We ran r2SCAN+SOC on the neutral Rh vacancy (V_Rh) in RhSrGe2Si in I4mm, tetragonal (45-atom supercell, referenced to the pure elements) (remark: doubtful: it includes the strain energy of another functional's geometry) and found that its formation energy is 2.50 eV. When Al5P4Sb in Cm is calculated with EV93 (remark: doubtful), the average electronic part of the relative permittivity is 8.276 and the orientationally averaged refractive index in the long-wavelength limit is 2.877. We ran LC-ωPBE on the neutral O vacancy (V_O) (next to 1 Nb and 2 Ni) in NbNiO4 in I41md, tetragonal (36-atom supercell) (remark: doubtful: the run may have ended in a false, metastable or unconverged electronic or spin state) and found that its calculated maximum gap around the Fermi energy is 1.364 eV, its calculated HOMO-LUMO energy gap ΔEHL is 0.000 eV and its largest on-site spin moment is 1.645 Bohr magnetons. When the (101) surface plane of Zr5Te4 in I4/m, tetragonal (7.2 Å thick film) is calculated with r2SCAN, the mean nearest-neighbour distance is 2.841 angstrom, the slab thickness d between the centres of the outermost atoms is 5.849 angstrom and the shortest interatomic distance is 2.786 angstrom. When a neutral Sc-on-Ni antisite (Sc_Ni) (4-fold site) in Ni6ScP4 in P-6m2, hexagonal (33-atom supercell) is calculated with HSE06, the electronic DOS in a window of about ±0.4 eV centered on the Fermi energy is 0.292 states/eV per atom. When the (101) surface plane of Al4CoY2Ge2 in I4/mmm, tetragonal (8.0 Å thick film) is calculated with PBEsol, the vacuum work function is 3.93 eV. We ran HSE12s on the (010) surface plane of VCuRb2S4 in Fddd, orthorhombic (9.9 Å thick film) and found that its calculated energy gap is 1.57 eV. We ran r2SCAN+SOC on the (100) surface plane of Sn3CuAu2 in C2/m, monoclinic (13.0 Å thick film) and found that its electronic DOS in a window of about ±0.2 eV centered on the Fermi energy is 0.360 states/eV per atom. We ran PET-MAD-S 1.6 (machine-learned potential) on a neutral H interstitial in HfTiSi4 in Pmma (48-atom cell, from the pure elements) and found that its formation energy is 1.00 eV. When CdGeTeO6 in P312, trigonal is calculated with HSE06, the average volume per atom is 12.0 A^3/atom. We ran SevenNet-0 (machine-learned potential) on the (100) surface plane of AgNa2PO4 in I-42m, tetragonal (9.6 Å thick film) and found that its surface energy γ is 0.60 J/m2. When the (10-11) surface plane of ZrAg2Cl6 in R-3, rhombohedral (10.9 Å thick film) is calculated with r2SCAN (remark: doubtful: it includes the strain energy of another functional's geometry), the surface energy γ is 0.10 J/m2. When the (100) surface plane of Zn5S2SeTe2 in I-4m2, tetragonal (8.1 Å thick film) is calculated with HISS, the ionization potential is 5.95 eV. When Ba4ZnCd3O4S4 in Cm is calculated with GW (G0W0@PBEsol), the calculated energy gap is 3.03 eV. When NiSrSi in P213, cubic is calculated with PBEsol, the softest optical mode frequency at q = 0 (negative if unstable) is 83.10 cm^-1. When the (100) surface plane of SnGaAg2Ba in P4/nmm, tetragonal (4.7 Å thick film) is calculated with PBEsol, the vacuum work function is 3.34 eV.